| Formula | Space group | Case | Method | Result |
|---|---|---|---|---|
| monoclinic HgZn₅S₄Te₂ | Cm, monoclinic | - | HSE06 hybrid DFT | wavenumber of the lowest-lying optical phonon at the Brillouin zone centre (negative if imaginary) 37.29 1/cm |
| Cr2Ta2C3 | C2/m | +3% biaxial strain in the (010) plane, other dimensions held | MS-PBEl | density of states within about 0.2 eV of the Fermi energy 0.489 states/eV per atom |